Calculated properties

Formula	Space group	Method	Remark	Result
triclinic Cs18Cu7O8Te5	P1, No. 1	DFT (r2SCAN)	the magnetic order is undecided	largest atomic moment 0.30 μB; magnetisation 0.01 T; size of the spin polarisation at Fermi level 88 %; lead of parallel spins over the best other order 0.0 meV per magnetic atom
tetragonal Fe2SiO5	I41/amd, No. 141	r2SCAN+U	-	largest atomic moment 4.02 μB; magnetisation 0.00 T; lead of parallel spins over the best other order -79.3 meV per magnetic atom
monoclinic AlRuO4	C2/m, No. 12	r2SCAN+rVV10	-	largest atomic moment 1.16 μB; magnetisation 0.00 T; lead of parallel spins over the best other order -38 meV per magnetic atom
YMoN2I2	P21/m	r2SCAN+D4	the magnetic order is undecided	largest atomic moment 0.44 μB; magnetisation 0.00 T; lead of parallel spins over the best other order -1 meV per magnetic atom